Formula & Symmetry & System & Theory & Remark & Electron effective mass [m_0] \\
\hline
orthorhombic Ge$_3$Si$_2$Sn & Imm2 & - & LDA & doubtful & 0.27 \\
hexagonal BN & P$\bar{6}$m2 & atomically thin sheet, N = 2 layers & GLLB-SC & doubtful & 0.55 \\
Al4Ga2Se3S3 & - & sheet & LDA & doubtful & 0.49 \\
rhombohedral ordered Ba$_{0.5}$Sr$_{0.5}$F$_2$ & R$\bar{3}$m & - & WC & - & 0.50 \\
orthorhombic Li$_2$NbO$_6$Ta & Amm2 & - & LDA & doubtful & 2.59 \\
tetragonal FLi$_4$N & I4$_1$/a & - & PBE & - & 0.49 \\
triclinic Be$_4$La$_2$O$_{10}$ScY & P1 & - & revTPSS & doubtful & 2.14 \\
CdMnTe2 & P3m1 & - & PBEsol & not the ground state; doubtful: the gap is so narrow that the bands may be inverted & 1.06 \\
Zr2As3PS12 & Pm & - & PBEsol & - & 0.78 \\
hexagonal Al$_2$As$_3$B$_3$GaN$_3$ & P$\bar{6}$2m & - & PBE+D3(BJ) & - & 0.26 \\
tetragonal GeLi$_4$O$_{10}$SiTi$_2$ & P$\bar{4}$m2 & - & LDA+U & - & 1.76 \\
HfPt3S3Se5 & Pm & sheet, 1 layer & PBE+D3(BJ) & - & 0.52 \\
tetragonal Ba$_2$F$_2$GaO$_4$Sc & I4/mmm & - & PBEsol & - & 0.44 \\
ScInN2 & Pmmn & - & LDA & - & 0.72 \\
W3MoS8 & Cm & - & LDA & - & 0.60 \\
monoclinic BiS$_2$SbTe & Cm & - & mBJ & - & 0.20 \\